Computed values

formula & symmetry & system & theory & remark & substitution energy [eV] \\
\hline
chalcopyrite CdSiP$_2$ & - & Se-for-Si substitution, 1 out of 8 & r2SCAN & - & 3.16 \\
NbS & P$\bar{3}$m1, No. 164 & Li-for-Nb substitution, 1 out of 18 & MACE-MPA-0 (machine-learned potential) & - & -1.20 \\
TiNi6Zn & P4/mmm & Cu substituting for Ni (site 2 of 2), 1 in 24 & r2SCAN & - & 0.23 \\
HfSn$_3$S$_2$Se$_6$ & Pm, No. 6 & As-for-S substitution (next to 1 Hf and 2 Sn), 1 out of 4 & SevenNet-l3i5+D3(BJ) (machine-learned potential) & - & 1.56 \\
Nb$_6$WZn & I4/mmm, No. 139 & Cu-for-Zn substitution, 1 out of 4 & HSE06 & doubtful: it includes the strain energy of another functional's geometry & 0.39 \\
B1 CeSb & - & Bi-for-Sb substitution, 1 out of 16 & rMS-RPBEl & doubtful: it includes the strain energy of another functional's geometry & 0.77 \\
Sc$_3$Te$_4$ & Cmmm, No. 65 & Zr-for-Sc substitution (site 1 of 2), 1 out of 12 & PET-OMat-S (machine-learned potential) & - & 0.90 \\
RbScTe$_2$ & R3m, No. 160 & Sb-for-Te substitution (site 2 of 2), 1 out of 14 & vdW-DF3-opt1 & doubtful: it includes the strain energy of another functional's geometry & 1.80 \\